Simulation summary

Hg3 Pb2 S4 Se1 in Imm2, No. 44 was studied in GGA-PBEsol, where its electron band mass equals 0.33 m0.

Within r2SCAN meta-GGA, RbPbRhF6 in F-43m is found to have an electron band mass of 0.93 m0.

Within TPSS, Ge2 O6 Ti1 in P-31m, No. 162 is found to have an electron band mass of 1.22 m0.

Within DFT-LDA, Ba2 Pd1 Se1 in R-3m, No. 166 (remark: doubtful) is found to have an electron band mass of 0.22 m0.

Within WC, Ga1 Li3 N2 in Ia-3, No. 206 ((110)-plane biaxial strain: -3%) is found to have an electron band mass of 0.37 m0.

Within GGA-PBEsol, β′-MoO3 (under an applied pressure of 3 GPa) (remark: doubtful) is found to have an electron band mass of 0.59 m0.

Within SCAN, wolframite-type ScTaO4 in P2/c (-2.4% uniaxial strain along [010]) (remark: doubtful) is found to have an electron band mass of 1.97 m0.

Ag1 C1 N1 in R3m, No. 160 was studied in HSE06+D3 (remark: doubtful: it relaxed to a cell whose proportions differ from the given one's by over 8%), where its electron band mass equals 0.66 m0.